| compound | system | method | minimum adsorbate–surface H–Ru distance [angstrom] | adsorbate H–H bond length [angstrom] |
|---|---|---|---|---|
| H2 adsorbed on Ru(0001) precovered with 7.9 H per nm² | 1.02 nm² cell | rev-vdW-DF2 | 1.75 | 0.90 |